Calculated properties

Task: estimate the r²SCAN result for cesium hexafluorouranate(V) (space group No. 148).
Answer: largest spin moment on one atom 1.102 μB

Q: What does HSE give for RbCrTe2O8 (space group No. 147)?
A: The largest spin moment on one atom is 2.842 μB.

Task: estimate the HSE result for SrMnF6 (space group No. 149) (lattice fixed to that of CaMnF6).
Answer: largest spin moment on one atom 2.861 μB

Q: What does r2SCAN+rVV10 give for C5H10N2NiO8 (space group P-1)?
A: The largest spin moment on one atom is 1.714 μB.

Task: estimate the GGA-PBEsol result for Li3CeSb2 (space group No. 164) (+3.6% [11-20]/[1-100] shear strain).
Answer: largest spin moment on one atom 0.876 μB, energy relative to the unstrained cell 3.537 meV/atom and shear stress 1.460 GPa

Task: estimate the r²SCAN result for CeAg2In (space group No. 131).
Answer: largest spin moment on one atom 0.896 μB
Measurements on CeAg2In (L21 type (Heusler), Fm-3m) find an ordered moment of 0.97 μB (for Ce, 2.2 K, neutron diffraction).

Task: estimate the HSE06+D3(BJ) result for neptunyl fluoride (space group No. 166) (under uniaxial strain of +3% in the [11-20] direction).
Answer: largest spin moment on one atom 0.764 μB, energy relative to the unstrained cell 5.485 meV/atom and uniaxial stress, positive in tension 3.878 GPa

Task: estimate the optPBE-vdW result for Ag2FeCuP2O8 (space group No. 81).
Answer: largest spin moment on one atom 3.677 μB

Task: estimate the PBE0-1/3 result for BaLaNiSbO6 (space group No. 8).
Answer: largest spin moment on one atom 1.779 μB

Task: estimate the optB88-vdW result for InMnI3 (space group No. 12).
Answer: largest spin moment on one atom 4.560 μB

Task: estimate the r²SCAN result for LiLa2FeO6 (space group R-3) (-3% biaxial strain in the (11-20) plane) (remark: not the ground state).
Answer: largest spin moment on one atom 2.420 μB, energy relative to the unstrained cell 17.87 meV/atom and mean in-plane stress, positive in tension -9.076 GPa

Q: What does r²SCAN give for CaMnSb2 (space group No. 129)?
A: The largest spin moment on one atom is 4.080 μB.

Task: estimate the HSE result for Ba3FeNb2O9 (space group P-3m1).
Answer: largest spin moment on one atom 3.630 μB

Q: What does TPSS give for MnCrF5 (space group No. 15)?
A: The largest spin moment on one atom is 4.599 μB.

Q: What does TM give for U3ReO12 (space group No. 229) (+2.25% isotropic strain within the (110) plane)?
A: The largest spin moment on one atom is 0.310 μB.

Task: estimate the PBEsol+SOC result for SrNiSb2O6 (space group R3).
Answer: largest spin moment on one atom 1.521 μB and largest orbital moment on one atom, in size 0.145 μB